In5As2Sb3(100) surface (#44), 9.0 Å film | HSE06 hybrid DFT | computed VBM–CBM gap 1.36 eV; vs experiment: bulk InAs0.4Sb0.6 (alloy, F-43m): optical gap = 0.1 eV (298 K, approximate composition of gap minimum; may be raised by Moss-Burstein shift, optical absorption)
RhNb4Ta3, slab model of the (110) surface, about 9 Å thick, with Zr for the outermost Nb | HISS | computed VBM–CBM gap 0.00 eV